Calculated properties

## NiZn4Zr5 [P4/mmm], biaxially strained by +1.6% in the (001) plane, cell otherwise fixed
r2SCAN results
remark: doubtful: the average over energy may be far from the value at the Fermi level itself, and can even change the other way
mean density of states in a window of roughly ±0.2 eV centred on EF: 0.744 states/eV per atom

## Co3MnNi2Pt2 [P-4m2], under 8 GPa pressure
HSE06 results
mean density of states in a window of roughly ±0.2 eV centred on EF: 0.368 states/eV per atom
spin polarisation near the Fermi level: -37.38 %
largest atomic spin magnetic moment: 4.040 μB

## Al5TaTi4 [P4/mmm], -1.6% equibiaxial strain in (001)
r²SCAN+rVV10 results
mean density of states in a window of roughly ±0.2 eV centred on EF: 0.691 states/eV per atom

## Zr4Ru [R-3m], on the lattice of Ti4Ru
PBEsol+SOC results
mean density of states in a window of roughly ±0.2 eV centred on EF: 0.689 states/eV per atom